| crystal | symmetry | system | functional | remark | result |
|---|---|---|---|---|---|
| OH-terminated amorphous TiO2 (4.1 OH nm⁻²) | - | bis(ethylcyclopentadienyl)ruthenium adsorbed on a full inhibitor layer of acetic acid (bound by AcOH + OH* → C2H3O2* + H2O; 4.1 per nm²), less one molecule per cell,, 1.46 nm² cell | transition-state theory on HSE06-D3(BJ)//r2SCAN+rVV10 | not checked against measurements; one patch of a glass that a learned potential made; with estimated vibrations | Arrhenius activation energy of molecular desorption (250 °C) 1.16 eV; log10 of the rate constant of molecular desorption in s⁻¹ (150 °C) 4.4; log10 of the rate constant of molecular desorption in s⁻¹ (250 °C) 7.1; log10 of the rate constant of molecular desorption in s⁻¹ (350 °C) 8.8 |
| CH2NH* → CH2* + NH* on the Si-terminated TiSi(210) surface (b < c < a) | - | - | harmonic transition-state theory on rev-vdW-DF2 | this method missed its lab check on barriers | log10 of the forward rate constant in s⁻¹ (200 °C) 3.3; log10 of the forward rate constant in s⁻¹ (300 °C) 5.1; log10 of the forward rate constant in s⁻¹ (400 °C) 6.4; log10 of the backward rate constant in s⁻¹ (300 °C, per site at unit coverages) -5.1; log10 of the reaction probability per collision from the gas (300 °C) 0.0 |
| cassiterite (tin dioxide) | - | N_O, neutral, 1 unpaired electron, 1e20 defects/cm³, 300 K, relaxation-time approximation | HSE06 (partly with r2SCAN force constants) + T-matrix and Boltzmann transport | the same calculation in r2SCAN missed its lab check; leaves out scattering by the defect's spin or reorientation | phonon frequency (below which 50% of the heat is carried) 3.0 THz; phonon mean free path (below which 50% of the heat is carried) 82 nm |
| HfO2 | Pca21 | Si on Hf's site next to Si on Hf's site, charge 0, C1 symmetry, local vibrational mode: the highest of 2 found about its light atoms, mostly of atoms other than the defect's Si and Si | HSE06 at r2SCAN's lattice | its lab check passed, but had no case like this | harmonic wavenumber (96-site cell) 843 cm-1 |
| amorphous InGaZnO4 (cooled at 270 K/ps) | - | Ga atom (bonded to 4 O; 3.18 Å from the defect) at interstitial H (charge -1; as a hydroxyl; nearest metals Zn at 2.1 Å, Ga at 2.3 Å, Ga at 2.5 Å, In at 2.9 Å and In at 3.2 Å) | DFT (r2SCAN) | not checked against measurements; a learned potential made the glass; metals trap two of the electrons, and in HSE06 such forms are almost never as stable as charge +1; includes a lasting rearrangement of the glass; without the cell's charged background, about 0.2 eV higher per unit of positive charge; with the core hole its sign may differ | initial-state Ga 1s binding-energy shift (relative to its element's mean in the defect-free film) 0.37 eV; initial-state Ga 1s binding-energy shift (relative to the same atom without the defect) -0.17 eV |
| amorphous In-Ga oxide (In:Ga = 3:1) | - | In atom (bonded to 6 O; 3.90 Å from the defect) at interstitial H (charge -1; as H on metal; nearest metals Ga at 1.5 Å, Ga at 3.0 Å, In at 3.0 Å, Ga at 3.1 Å and Ga at 3.2 Å) | HSE06 on r2SCAN geometries | such values missed their lab check, which had only other elements; a learned potential made the glass; usually not the lowest form at this charge | quadrupole coupling C_Q of ¹¹⁵In 131 MHz |
| Σ5 (310)[001] symmetric tilt grain boundary in θ-CuAl2 | - | - | DFT (r2SCAN) | not checked against measurements; may include another fault beside the boundary | grain boundary energy 0.273 J/m²; excess volume per area 0.07 Å |
| second intermediate in Si–N bond cleavage of Si(CH3)2(NH2)-NHSiH3 (SiCN cluster model) by HF in water | - | 3 further explicit waters, etchant at 1 mol/L, associative path; at this point: adduct | B3LYP-D4/C-PCM | - | Si-N distance (bond to the leaving group) 1.972 Å; Si-F distance (new bond) 1.669 Å; angle between the new bond and the bond to the leaving group 85 degrees |
| Cl on the Ru sublattice at the Σ9 (221)[1-10] symmetric tilt GB of CsCl-ordered RuAl | - | one solute atom per 0.80 nm² | RPBE | not checked against measurements; the solute relaxes over 1 Å off that site | segregation energy from a substitutional site in bulk RuAl (negative if bound) (most stable site) -1.57 eV |
| subsurface F interstitial at the Si-terminated NiSi2(111) surface | - | 2.0 F atoms/nm², most stable site 2.58 to 5.16 Å deep | rev-vdW-DF2 | - | height of F above the clean surface's top atoms -5.36 Å; distance from F to the nearest Si 2.37 Å; distance from F to the nearest Ni 2.78 Å; Bader charge of F -0.91 e |
| CoSi2 (cobalt disilicide) | Fm-3m, cubic | (1 1 1)-oriented surface, outer planes as cut: Si/Co/Si/Si at depths of 0.0/0.8/1.5/3.1 Å | r2SCAN+rVV10//rev-vdW-DF2 | not checked against measurements | surface energy 1.91 J/m2 |
| Si0.5Ge0.5(100)-(2×1) with one Cl per dimer atom | - | etch step (*Ge)2GeCl2 → the surface without it + GeCl2(g) (GeCl2 leaving; once the site has reacted with 1 Cl2), at a site where one Ge atom starts bonded to Cl at 2.14, Cl at 2.25, Ge at 2.43, Ge at 2.53 Å, 1.22 nm² cell | rev-vdW-DF2//r2SCAN+rVV10 | r2SCAN+rVV10 missed its lab check on barriers; a lower path may exist; includes the strain of a crowded layer; one random arrangement of the alloy | activation barrier (from the start of the path) 0.52 eV; reverse barrier (from an intermediate) 0.62 eV; overall barrier (largest rise from any state to a later one, desorption included) 0.52 eV |
| fragmentation of surface-bound [Al(CH3CH(CH2)CH3)2(acac)] into Al(CH3CH(CH2)CH3)2 and acac adsorbates on the aluminum/scandium-terminated (111) facet of Al3Sc | - | acac: acetylacetonate | rev-vdW-DF2 | this method missed its lab check; DFT didn't follow the whole path | activation barrier from the adsorbed reactant 0.42 eV; energy of the transition state relative to the gas-phase reactant -1.19 eV |
| an isolated pair of neutral Ag and Au atoms | - | lowest electronic state found, relative to the separate atoms | scalar-relativistic r2SCAN | not checked against measurements | interaction energy (1.5 Å apart) 32.82 eV; interaction energy (1.6 Å apart) 20.38 eV; interaction energy (1.8 Å apart) 6.656 eV; interaction energy (2 Å apart) 0.806 eV; interaction energy (2.2 Å apart) -1.482 eV; interaction energy (2.4 Å apart) -2.191 eV |
| reaction [Ti(C2O4)(OH)2(H2O)2](aq) ⇌ [Ti(C2O4)(OH)3(H2O)]⁻(aq) + H⁺(aq) | - | ligand, in any protonation state: oxalate | r2SCAN-D4/SMD//B3LYP-D4 with 12 explicit outer waters | the same calculation in ωB97M-V/SMD missed its lab check; the method's mean absolute error on like measurements is 2.6 log units | pKa at 25 °C 2.5 |
| H-covered Ge(100)-(2×1) at 1 ML (one H per dimer atom) | - | reaction Ge-H* + Hf(NMe2)4 → Ge-NMe2* + HfH(NMe2)3 (ligand's swap with surface hydrogen), 1.28 nm² cell | ωB97M-V//r2SCAN+rVV10 | not checked against measurements | adsorption energy before reaction (negative if bound) -0.79 eV; reaction energy (from the separated reactants to the separated products) 0.84 eV; reaction energy (from the separated reactants to the separated products, at the best site found) 0.75 eV; reaction energy (from the separated reactants to the adsorbed products, before desorption) -0.11 eV; desorption energy of the gaseous product 0.96 eV |